DFT results

- In4AlAs2Bi3 in Imm2: SOGGA DOS within ~0.2 eV of EF 0.064 states/eV per atom
- GeNi₂PY in I4mm: r2SCAN DOS within ~0.2 eV of EF 0.430 states/eV per atom
- As₂Ba₂OPb₂ in I4/mmm: HSE06 DOS within ~0.2 eV of EF 0.059 states/eV per atom, isotropic shear modulus μ (Hill approximation) 27.42 GPa, Hill Young's modulus EH 68.86 GPa, C11 100.6 GPa, C12 26.38 GPa, C13 21.57 GPa
- ZrRuSn in P-62m: optB86b-vdW DOS within ~0.2 eV of EF 0.610 states/eV per atom
- AuTi₄Zn in P4/mmm, using the Ti₄NiZn cell parameters: optB88-vdW DOS within ~0.2 eV of EF 0.690 states/eV per atom
- C15 Cr₂Nb in Fd-3m: LAK DOS within ~0.2 eV of EF 0.926 states/eV per atom
- Ag₂AsCuTe₄ in I-4, biaxial ε∥ = +1%, (110) plane: TM DOS within ~0.2 eV of EF 0.269 states/eV per atom
- VMo5 in Cmmm: HSE06 (remark: doubtful: the k-mesh, or the interpolation on it, may be too coarse) DOS within ~0.2 eV of EF 0.440 states/eV per atom
- BaInGa3 in I-4m2, +3% biaxial strain in the (001) plane: HSE06 DOS within ~0.2 eV of EF 0.264 states/eV per atom, energy difference ΔE with respect to the unstrained lattice 10.85 meV per atom, half-trace of the in-plane stress tensor (compression negative) 2.393 GPa
- AgCuNiSnTe₄ in I-4: r2SCAN DOS within ~0.2 eV of EF 0.677 states/eV per atom
- GaPt₂V in Fm-3m: LDA DOS within ~0.2 eV of EF 1.197 states/eV per atom, average Fermi velocity 2.556 10⁵ m/s, spin polarisation near the Fermi level 41.60 %, maximum atom-resolved spin moment 1.217 μB
- HfO₂Sc in P6₃/mmc: LDA DOS within ~0.2 eV of EF 0.369 states/eV per atom
- MgMnCo2 in P4/mmm, -2.25% biaxial strain in the (001) plane, other dimensions held: r2SCAN+SOC DOS within ~0.2 eV of EF 0.763 states/eV per atom, maximum atom-resolved spin moment 2.513 μB, largest absolute orbital contribution to an atom's magnetic moment 0.018 μB
- BaAu3Ag2 in P6/mmm: LDA DOS within ~0.2 eV of EF 0.506 states/eV per atom
- L21 Ni₂SnTi: PBEsol DOS within ~0.2 eV of EF 0.654 states/eV per atom, average Fermi velocity 3.122 10⁵ m/s
- HfMo₄Sc in F-43m: SCAN DOS within ~0.2 eV of EF 0.702 states/eV per atom
- Hf₂HgTi in P4/mmm, using the MgHf₂Ti cell parameters: r2SCAN+SOC (remark: doubtful) DOS within ~0.2 eV of EF 0.805 states/eV per atom
- ordered Y₂Si₀.₅Ge₀.₅S in I-4m2: LDA (remark: doubtful: the average over energy may be far from the value at the Fermi level itself, and can even change the other way) DOS within ~0.2 eV of EF 0.245 states/eV per atom
- CaMgSn in P4/nmm: LDA (VWN) DOS within ~0.2 eV of EF 0.186 states/eV per atom
- Al₃Cu₂ in P-3m1: r2SCAN DOS within ~0.2 eV of EF 0.208 states/eV per atom
- AuCo₂Fe₂Ti in Imm2, ε_biax = +2% in the (001) plane, all other strains zero: r2SCAN (remark: doubtful) DOS within ~0.2 eV of EF 0.596 states/eV per atom, spin polarisation near the Fermi level -34.60 %, maximum atom-resolved spin moment 2.875 μB, energy difference ΔE with respect to the unstrained lattice 11.43 meV per atom, half-trace of the in-plane stress tensor (compression negative) 6.659 GPa
- FeRhZr₂ in P4/mmm: r2SCAN DOS within ~0.2 eV of EF 0.583 states/eV per atom, average Fermi velocity 4.184 10⁵ m/s, spin polarisation near the Fermi level 36.41 %, maximum atom-resolved spin moment 1.786 μB
- ordered Sn₀.₅Ge₀.₅ in P-3m1, biaxial ε∥ = -0.8%, (0001) plane: HSE06 DOS within ~0.2 eV of EF 0.141 states/eV per atom
- IrIn6 in P4/mmm: HISS (remark: doubtful) DOS within ~0.2 eV of EF 0.408 states/eV per atom